First-principles data

## rhombohedral thallium chromium selenide TlCrSe2 [No. 160]
r2SCAN results
formation energy from the elements: -0.72 eV/atom

## tetragonal silver palladium chromium fluoride AgPdCrF6 [No. 102]
r2SCAN+U results
formation energy from the elements: -2.05 eV/atom